DFT results

a-Al2O3 with a surface OH coverage of 7.2 per nm², reaction O-H* + MoCl5 → O-MoCl4* + HCl at a full inhibitor layer of dichlorodimethylsilane (bound by SiMe2Cl2 + H* → SiC2H6Cl* + HCl; 3.6 per nm²), less one molecule per cell,, lateral cell area 1.11 nm², under 10 Pa of gas; transition-state theory on optB88-vdW//r2SCAN+rVV10 (remark: not checked against measurements; one patch of a glass that a learned potential made; the slab has a lower form; with estimated vibrations); Arrhenius activation energy for reaction from the adsorbed state (400 °C) 1.17 eV; base-10 logarithm of the unimolecular rate constant from the adsorbed state in s⁻¹ at 400 °C 3.0; log10 of the reverse rate constant in s⁻¹ at 400 °C 10.8; log10 of the reactive sticking coefficient at 400 °C -8.1
α-cristobalite SiO2(101) with 4.9 OCH3 per nm², reaction OMe* + BuSH → SBu* + MeOH (BuSH = butanethiol), 1.63 nm² cell, gas at 10 Pa; transition-state theory on rev-vdW-DF2//r2SCAN+rVV10 (remark: this method missed its lab check on sticking probabilities); Arrhenius activation energy for reaction from the adsorbed state (250 °C) 1.91 eV; base-10 logarithm of the unimolecular rate constant from the adsorbed state in s⁻¹ at 250 °C -7.2; log10 of the reverse rate constant in s⁻¹ at 250 °C -2.8; log10 of the reactive sticking coefficient at 250 °C -21.4
OH- and NH-terminated β-Si3N4(0001) (6.0 OH/nm², 6.0 NH/nm²), reaction O-H* + Hf(NO3)4 → O-Hf(NO3)3* + HNO3, lateral cell area 1.50 nm², under 10 Pa of gas; transition-state theory on HSE06-D3(BJ)//r2SCAN+rVV10 (remark: r2SCAN+rVV10 missed its lab check on sticking probabilities; includes a surface proton's move; the slab has a lower form); Arrhenius activation energy for reaction from the adsorbed state (250 °C) 0.99 eV; base-10 logarithm of the unimolecular rate constant from the adsorbed state in s⁻¹ at 250 °C 2.6
pristine Ru(0001), reaction Hf(OiPr)4 → C12H27HfO4* + H* (by C-H scission; Hf(OiPr)4 = tetraisopropoxohafnium) at a full inhibitor layer of butanethiol (bound by BuSH → C4H9S* + ½ H2; 5.7 per nm²), less one molecule per cell,, lateral cell area 1.57 nm², under 10 Pa of gas; transition-state theory on rev-vdW-DF2//r2SCAN+rVV10 (remark: not checked against measurements; an unconfirmed saddle; with estimated vibrations); Arrhenius activation energy for reaction from the adsorbed state (250 °C) 1.14 eV; base-10 logarithm of the unimolecular rate constant from the adsorbed state in s⁻¹ at 250 °C 0.4; log10 of the reverse rate constant in s⁻¹ at 250 °C 9.7; log10 of the reactive sticking coefficient at 250 °C -12.4
pristine Cu(111), reaction HfCp(NMe2)3 → C11H22HfN3* + H* (by C-H scission; HfCp(NMe2)3 = (cyclopentadienyl)tris(dimethylamido)hafnium) at a full inhibitor layer of acetylacetone (enol) (bound by Hacac → C5H7O2* + ½ H2; 2.7 per nm²), lateral cell area 1.48 nm², under 10 Pa of gas; transition-state theory on r2SCAN+rVV10 (remark: not checked against measurements; the inhibitors move aside, over an unknown barrier; with estimated vibrations); Arrhenius activation energy for reaction from the adsorbed state (250 °C) 1.26 eV; log10(A / s⁻¹) for the reaction from the adsorbed state at 250 °C 12.7; base-10 logarithm of the unimolecular rate constant from the adsorbed state in s⁻¹ at 250 °C 0.6; log10 of the reactive sticking coefficient at 250 °C -12.7
pristine Mo(110), reaction MoCp2H2 → MoH(C5H5)2* + H* (MoCp2H2 = bis(cyclopentadienyl)dihydridomolybdenum) at a full inhibitor layer of acetic acid (bound by AcOH → C2H3O* + O* + ½ H2; 3.9 per nm²), less one molecule per cell,, lateral cell area 1.54 nm², under 10 Pa of gas; transition-state theory on r2SCAN+rVV10 (remark: not checked against measurements; a higher saddle may lie on the way; an unconfirmed saddle; the inhibitors move aside, over an unknown barrier; with estimated vibrations); Arrhenius activation energy for reaction from the adsorbed state (250 °C) 0.69 eV; log10(A / s⁻¹) for the reaction from the adsorbed state at 250 °C 13.1; base-10 logarithm of the unimolecular rate constant from the adsorbed state in s⁻¹ at 250 °C 6.5; log10 of the reverse rate constant in s⁻¹ at 250 °C 6.6; log10 of the reactive sticking coefficient at 250 °C 0.0
bare amorphous HfO2 surface, reaction Hf(NMe2)4 → Hf(NMe2)3* + NMe2* (Hf(NMe2)4 = tetrakis(dimethylamido)hafnium), lateral cell area 1.19 nm², under 10 Pa of gas; transition-state theory on HSE06-D3(BJ)//r2SCAN+rVV10 (remark: r2SCAN+rVV10 missed its lab check on sticking probabilities; one patch of a glass that a learned potential made; other bonds change too; the adsorbed molecule has a nearly broken bond); Arrhenius activation energy for reaction from the adsorbed state (250 °C) 0.39 eV; base-10 logarithm of the unimolecular rate constant from the adsorbed state in s⁻¹ at 250 °C 9.7
bare Pt(111), reaction Hf(NMe2)4 → C8H23HfN4* + H* (by C-H scission; Hf(NMe2)4 = tetrakis(dimethylamido)hafnium) at a full inhibitor layer of butanethiol (bound by BuSH → C4H9S* + ½ H2; 5.4 per nm²), 1.67 nm² cell, gas at 10 Pa; transition-state theory on r2SCAN+rVV10 (remark: not checked against measurements; a higher saddle may lie on the way; a surface atom is drawn up, over an unknown barrier; an unconfirmed saddle; with estimated vibrations); Arrhenius activation energy for reaction from the adsorbed state (250 °C) 2.39 eV; log10(A / s⁻¹) for the reaction from the adsorbed state at 250 °C 9.2; base-10 logarithm of the unimolecular rate constant from the adsorbed state in s⁻¹ at 250 °C -13.8; log10 of the reactive sticking coefficient at 250 °C -28.0